Calculated properties

According to r2SCAN+U, β-MnO2 (space group P42/mnm) has a magnetisation with non-collinear order allowed of 0.00 T and a stabilisation of the most favourable collinear or non-collinear magnetic structure with respect to FM of 32 meV per magnetic atom.